With LDA on r²SCAN+rVV10 geometries, we obtain for the Mo(110)/w-Al₀.₆₇Sc₀.₃₃N(0001)/Mo(110) capacitor in short circuit (8 cation planes thick, ordered alloy with zigzag chains of the rarer cation, bcc Mo strained to fit the film, abrupt single-domain model, with W in place of the metal of the electrode's first plane at its top interface, polarized away from the top interface) (remark: the same calculation in HSE06 missed its lab check) an electron Schottky barrier height with polarization pointing away from the interface of 0.75 eV, an n-type Schottky barrier with polarisation pointing towards the interface of 1.12 eV, a hole Schottky barrier height with polarization pointing away from the interface of 2.05 eV and a Φp (P pointing toward the interface) of 1.68 eV.

Calculations on wurtzite ZnO(0001) sandwiched between short-circuited Re(0001) electrodes (t = 8 cation planes, hcp Re with in-plane lattice set to the film's, uniformly polarized) with PBEsol with a finer k-mesh on r²SCAN+rVV10 geometries (remark: the same calculation in HSE06 missed its lab check; an interface reacted; a band edge is near the Fermi level in r2SCAN+rVV10, so carriers may spill into the film) yield an electron Schottky barrier height with polarization pointing away from the interface of -0.92 eV, an n-type Schottky barrier with polarisation pointing towards the interface of -0.20 eV, a hole Schottky barrier height with polarization pointing away from the interface of 1.63 eV and a Φp (P pointing toward the interface) of 0.91 eV.

Calculations on a shorted capacitor of polar (Pca21) Hf0.5Zr0.5O2 (111) between Ru(0001) electrodes (6 cation planes thick, ordered alloy, hcp Ru strained to fit the film, abrupt single-domain model, polarization counted from cubic fluorite, with Pt in place of the metal of the electrode's first plane at its top interface, polarized toward the top interface) with TASK on r²SCAN+rVV10 geometries (remark: the same calculation in HSE06 missed its lab check) yield an electron Schottky barrier height with polarization pointing away from the interface of 2.18 eV, an n-type Schottky barrier with polarisation pointing towards the interface of 2.49 eV, a hole Schottky barrier height with polarization pointing away from the interface of 3.14 eV and a Φp (P pointing toward the interface) of 2.83 eV.

Calculations on a ferroelectric Pca2_1 ZrO₂(001) film sandwiched between Mo(110) electrodes under short-circuit conditions (8 cation planes thick, electrodes of bcc molybdenum strained to match the film, sharp single-domain model, polarization counted from cubic fluorite, 1/2 O removed and 1/2 N added for every outermost cation at the top interface, polarized toward the top interface) with LDA on r²SCAN+rVV10 geometries (remark: the same calculation in HSE06 missed its lab check) yield an electron Schottky barrier height with polarization pointing away from the interface of 1.08 eV, an n-type Schottky barrier with polarisation pointing towards the interface of 0.48 eV, a hole Schottky barrier height with polarization pointing away from the interface of 2.75 eV and a Φp (P pointing toward the interface) of 3.35 eV.

Calculations on a ferroelectric Pca2_1 Hf₀.₅Zr₀.₅O₂(001) film sandwiched between Ti-terminated TiN(111) electrodes under short-circuit conditions (N = 8 cation planes, ordered alloy, strained rock-salt TiN fitted to the film, atomically sharp single-domain model, polarization referenced to cubic fluorite, W replacing the electrode metal in the plane touching the top interface, polarization directed away from the top interface) with r²SCAN+rVV10 (remark: the same calculation in HSE06 missed its lab check; the film became distorted at an interface) yield an electron Schottky barrier height with polarization pointing away from the interface of 1.33 eV, an n-type Schottky barrier with polarisation pointing towards the interface of 0.39 eV, a hole Schottky barrier height with polarization pointing away from the interface of 3.24 eV and a Φp (P pointing toward the interface) of 4.18 eV.

With RPBE on r²SCAN+rVV10 geometries, we obtain for a tetragonal P4mm BaTiO₃(001) ferroelectric capacitor with Fe(001) electrodes under short-circuit boundary conditions (16 cation planes thick, ending in TiO2 below and BaO above, bcc Fe strained to fit the film, abrupt single-domain model, polarized away from the top interface) (remark: the same calculation in HSE06 missed its lab check; carriers spilled into the film in r2SCAN+rVV10, so barriers and fields reflect a pinned band edge, not the interface) an electron Schottky barrier height with polarization pointing away from the interface of -0.14 eV, an n-type Schottky barrier with polarisation pointing towards the interface of -0.14 eV, a hole Schottky barrier height with polarization pointing away from the interface of 2.05 eV and a Φp (P pointing toward the interface) of 2.05 eV.

With PBEsol on r²SCAN+rVV10 geometries, we obtain for a shorted thin-film capacitor of wurtzite-structured Al₀.₆₇Sc₀.₃₃N(0001) with Ti-terminated TiN(111) as top and bottom electrodes (8 cation layers, zigzag-chain ordered alloy, rock-salt TiN lattice-matched to the film, abrupt monodomain, interfacial electrode metal plane at the top interface substituted by Ru, polarization directed away from the top interface) (remark: the same calculation in HSE06 missed its lab check; the electrode is strained by up to 5.6%; an electrode reconstructed) an electron Schottky barrier height with polarization pointing away from the interface of 1.40 eV, an n-type Schottky barrier with polarisation pointing towards the interface of 1.36 eV, a hole Schottky barrier height with polarization pointing away from the interface of 1.43 eV and a Φp (P pointing toward the interface) of 1.48 eV.

With PBEsol with a finer k-mesh on r²SCAN+rVV10 geometries, we obtain for tetragonal P4mm PbTiO₃ (001) grown on a SrO-terminated SrRuO₃(001) bottom electrode and capped with a Pt(001) top electrode, in short circuit (17 cation layers ending in TiO₂, cubic perovskite SrRuO₃ and fcc Pt coherently strained to the film, ideal abrupt interfaces, single-domain, P ↓ spontaneously reversed from P ↑) (remark: the same calculation in HSE06 missed its lab check; carriers spilled into the film in r2SCAN+rVV10, so barriers and fields reflect a pinned band edge, not the interface) an electron Schottky barrier height with polarization pointing away from the interface of 0.60 eV, an n-type Schottky barrier with polarisation pointing towards the interface of -0.22 eV, a hole Schottky barrier height with polarization pointing away from the interface of 1.05 eV and a Φp (P pointing toward the interface) of 1.87 eV.

With r²SCAN+rVV10, we obtain for a shorted capacitor of polar (Pca21) Hf0.5Zr0.5O2 (001) between W(110) electrodes (8 cation planes thick, ordered alloy, bcc W strained to fit the film, abrupt single-domain model, polarization counted from cubic fluorite, with Mg in place of all the outermost cations and 1 O removed for each outermost cation at its top interface, polarized toward the top interface) (remark: the same calculation in HSE06 missed its lab check; the film became distorted at an interface) an electron Schottky barrier height with polarization pointing away from the interface of 1.61 eV, an n-type Schottky barrier with polarisation pointing towards the interface of 2.33 eV, a hole Schottky barrier height with polarization pointing away from the interface of 3.00 eV and a Φp (P pointing toward the interface) of 2.28 eV.

Calculations on the Pt(111)/w-Al₀.₆₇Sc₀.₃₃N(0001)/Pt(111) capacitor in short circuit (8 cation monolayers, zigzag cation ordering, fcc Pt electrodes strained to the film's in-plane lattice, abrupt single-domain, electrode metal of the first plane at the top interface swapped for Ti, P pointing from the bottom interface toward the top one) with spin-polarized r²SCAN+rVV10 on geometries relaxed without spin (remark: the same calculation in HSE06 missed its lab check; an electrode reconstructed) yield an electron Schottky barrier height with polarization pointing away from the interface of 1.71 eV, an n-type Schottky barrier with polarisation pointing towards the interface of 0.86 eV, a hole Schottky barrier height with polarization pointing away from the interface of 1.37 eV and a Φp (P pointing toward the interface) of 2.22 eV.

With RPBE on r²SCAN+rVV10 geometries, we obtain for a ferroelectric Pca2_1 Hf₀.₅Zr₀.₅O₂(001) film sandwiched between Mo(110) electrodes under short-circuit conditions (8 cation planes thick, ordered alloy, bcc Mo strained to fit the film, abrupt single-domain model, polarization counted from cubic fluorite, with Mo in place of all the outermost cations and 1 O added for each outermost cation at its top interface, polarized toward the top interface) (remark: the same calculation in HSE06 missed its lab check) an electron Schottky barrier height with polarization pointing away from the interface of 1.47 eV, an n-type Schottky barrier with polarisation pointing towards the interface of 2.11 eV, a hole Schottky barrier height with polarization pointing away from the interface of 2.70 eV and a Φp (P pointing toward the interface) of 2.06 eV.

With LDA on r²SCAN+rVV10 geometries, we obtain for wurtzite Zn₀.₆₇Mg₀.₃₃O(0001) sandwiched between short-circuited Zr(0001) electrodes (8 cation layers thick, ordered alloy with zigzag minority-cation chains, hcp Zr strained to match the film, single domain) (remark: the same calculation in HSE06 missed its lab check; an interface reacted; carriers spilled into the film in r2SCAN+rVV10, so barriers and fields reflect a pinned band edge, not the interface) an electron Schottky barrier height with polarization pointing away from the interface of -0.90 eV, an n-type Schottky barrier with polarisation pointing towards the interface of -0.19 eV, a hole Schottky barrier height with polarization pointing away from the interface of 2.54 eV and a Φp (P pointing toward the interface) of 1.84 eV.